rev-vdW-DF2 gives (CH3)2NNH2 adsorbed on a Ru(0001) slab already carrying 1.9 chd per nm² (1.59 nm² cell, chd: 1,3-cyclohexadiene) (remark: this method missed its lab check on clean surfaces) a ΔE_ads (negative for stable adsorption) of -1.28 eV.
r2SCAN gives an N vacancy near the interface of SiO2 on the polar faces of GaN (3.2 Å into the GaN from interface 2, the N face, (000-1), of GaN against SiO2, at a site bonded to 4 Ga) (remark: one site in one model; a metastable level in HSE06; not converged with the cell's size; the same calculation in HSE06 missed its lab check) an energy of the +3/+2 transition level relative to the valence-band edge of GaN of 0.35 eV and an energy of the +2/+1 transition level relative to the valence-band edge of GaN of 0.25 eV.
r2SCAN gives the Hf(Y) defect in bixbyite Y2O3 (defect charge -1, Y site with CN = 6, host d(Y–O) = 2.25–2.33 Å) an average Bader charge of 3 Y atoms 3.5 Å from the defect center (higher-valued of 2 types at that distance) of 2.20 e, a Bader charge on a single Y atom at 3.6 Å from the defect centre of 2.11 e, a q_Bader(Y) averaged over 2 atoms 3.8 Å from the defect center of 2.21 e, a Bader charge on a single O atom at 4.0 Å from the defect centre of -1.47 e, a Bader charge on a single O atom at 4.3 Å from the defect centre of -1.46 e and a Bader charge on a single Y atom at 4.4 Å from the defect centre of 2.19 e.
HSE06 on r²SCAN geometries gives an O atom (bonded to 1 In, 1 Ga and 1 Zn; 3.07 Å from the defect) at an O vacancy with one H 2.2 Å away (charge -1; as H on metal; the missing O was bonded to 1 Ga and 2 Zn; the metals nearest to the vacant site are Zn at 1.6 Å, Ga at 1.7 Å, Zn at 1.7 Å, Zn at 2.7 Å and Zn at 3.3 Å) in a-InGaZnO4 (remark: such values missed their lab check; a learned potential made the glass; it may ionize in a larger cell; metals trap two of the electrons, and in HSE06 such forms are almost never as stable as charge +1) a ¹⁷O quadrupole coupling C_Q (eQV_zz/h) of 5.40 MHz.
rev-vdW-DF2 gives the band of the Si-H stretch of SiH bonded to three Si (one mode per cell) beside the reacting site before the step Si2H6(g) → SiH3* + SiH3* (at two bonded surface atoms (bare Si and bare Ge)) on otherwise H-covered Si(110) (1.3 nm² cell) (remark: not checked against measurements) an infrared intensity per cell for polarization perpendicular to the surface of 10 km/mol.
harmonic transition-state theory on optB88-vdW//rev-vdW-DF2 predicts that the dissociation Rh(CH2CHCH2)(CO)2* → Rh(CO)2* + CH2CHCH2* on the Si-terminated RhSi(011) surface (MnP structure, axis setting b < a < c) precovered with 12.6 Si atoms per nm² (A = 1.58 nm²) (remark: the same calculation in rev-vdW-DF2 missed its lab check on clean surfaces' barriers; an adsorbed state may be short-lived; the search may have missed a lower arrangement of the layer; may be too fast, as any rise to the separated fragments isn't counted) has a log₁₀ of the forward rate constant kf (s⁻¹) at 200 °C of 12.0, a log₁₀ of the forward rate constant kf (s⁻¹) at 300 °C of 12.4 and a log₁₀ of the forward rate constant kf (s⁻¹) at 400 °C of 12.7.
ωB97M-V/SMD//B3LYP-D4 predicts that the aqueous cleavage of the Si-Cl bond of Si(SiH3)3-Cl (a cluster model of silicon after a halogen's etch) by HF2⁻ (no further explicit waters, etchant at 1 mol/L, associative path) (remark: this method missed its lab check; no saddle was found, so a constrained structure stands in for it; in ωB97M-V/SMD it lies below a neighboring minimum, so is no barrier from that side; with so few waters the separated reactants lie too high, so the etchant seems too reactive) has an activation free energy ΔG‡ from the isolated reactants to TS1 at 25 °C (H transfer with formation of the Si-F bond) of 21.2 kJ/mol.
PBEsol at r²SCAN's lattice predicts that Mg on Al's site next to N on O's site in α-Al2O3 in R-3c (charge +2, C1 symmetry, local vibrational mode: the only one) (remark: its lab check passed, but had no case like this; may lie within the host's longitudinal optical band) has a ν_harm of 903 cm^-1.
PBEsol predicts that 5-atom Re nucleus on a Cu(111) substrate (before reaction with the surface) (remark: the same calculation in r2SCAN+rVV10 missed its lab check) has a heaped or upright minus flat-lying energy difference of -0.71 eV.
LAK on r²SCAN geometries gives Ge (Fd-3m) with Ti on 1.56% of the Ge sites (6.8×10²⁰ cm⁻³) (periodic array of neutral dopants, at the undoped r2SCAN lattice, no spin-orbit coupling, conduction band edge taken at L) (remark: not checked against measurements) a number of free carriers per dopant atom in the host bands of 0.00.
HSE06 predicts that Al(Ti)–Mg(Ti) in rutile (TiO2) (charge 0, spin 1/2, about C1 symmetry, nucleus: Mg with 6 O at 1.99 to 2.29 Å, part of the defect, 2.98 Å from the atom with the most spin) (remark: a lower, rearranged state exists; the isotropic part lacks core polarization) has a ²⁵Mg isotropic hyperfine coupling constant of 0.12 MHz and an anisotropic ²⁵Mg hyperfine coupling constant b (A∥ = a + 2b) of -0.45 MHz.
r2SCAN predicts that Ag(Zn)–Na(Zn) in wurtzite ZnO (energetically preferred configuration in each charge state) (remark: a doubtful electronic state; not checked against measurements) has a relaxation volume ΔV_rel of the 0 charge state of 10.1 Å3, a biaxial strain coefficient of the formation energy, (001) plane, tensile strain positive, charge state q = 0 of -88 meV/%, a lowest slope of formation energy vs. tensile strain among defect orientations, uniaxial stress along [100], charge 0 of -27 meV/% and a highest slope of formation energy vs. tensile strain among defect orientations, uniaxial stress along [100], charge 0 of -15 meV/%.
HSE06-D3(BJ)//r²SCAN+rVV10 with a ωB97M-V cluster correction gives the etch step (*Ge)GeCl3 + Br(g) → *Ge• + GeBrCl3(g) (Br• breaking the last Ge-Ge back bond; once the site has reacted with 2 Cl2) on mono-Cl-terminated Ge(100)-(2×1) (one Cl bonded to each dimer atom) (cell area 1.28 nm²) (remark: r2SCAN+rVV10 missed its lab check on barriers; includes the strain of a crowded layer; semilocal DFT tends to lower or remove radicals' barriers; without the halogen atom's spin-orbit coupling) a saddle-point energy relative to the separated reactants of 0.43 eV.
G0W0@ωB97X-D3(BJ)//ωB97X-D3(BJ) gives gaseous ZnCl(OH) (name: chloro(hydroxo)zinc) (remark: not checked against measurements) an electron binding energy of occupied level 2, numbered downward from the highest with degenerate levels taken together of 11.8 eV, an electron binding energy of occupied level 3, numbered downward from the highest with degenerate levels taken together of 12.1 eV, an electron binding energy of occupied level 4, numbered downward from the highest with degenerate levels taken together of 12.3 eV, an electron binding energy of occupied level 5, numbered downward from the highest with degenerate levels taken together of 13.4 eV, an electron binding energy of occupied level 6, numbered downward from the highest with degenerate levels taken together of 15.8 eV and an electron binding energy of occupied level 7, numbered downward from the highest with degenerate levels taken together of 18.5 eV.
PBEsol ΔSCF on HSE06 geometries predicts that a Si atom (bonded to 4 Si at 2.35 to 2.37 Å; 4.1 Å from the defect's centre; 8.6 Å into the Si from the interface) at interstitial H (charge +1; 7.8 Å into the Si from the interface) in a stack of Al2O3 on Si(001) (remark: atoms' shifts narrowly missed their lab check; one small model of the interface; the frozen core made Si's shifts 12% too large in test molecules) has a Si 2p XPS chemical shift from the mean binding energy inside the defect-free silicon of 0.35 eV, a ΔE_init(Si 2p) relative to the mean binding energy inside the defect-free Si of 0.36 eV and a total minus initial-state Si 2p binding energy shift, both relative to the interior average of the defect-free Si of -0.01 eV.
r2SCAN predicts that Si(Al)–Zn(Al) in wurtzite AlN in P6_3mc (energetically preferred configuration in each charge state) (remark: not checked against measurements) has a lowest eigenvalue of the elastic dipole tensor in charge state +1, with the Fermi level at the VBM (positive for lattice expansion) of -2.1 eV, an elastic dipole tensor, middle principal component, q = +1, EF at VBM, positive if the defect expands the lattice of -1.3 eV and a largest principal value of the elastic dipole tensor in charge state +1 with the Fermi level at the VBM (positive for lattice expansion) of 2.6 eV.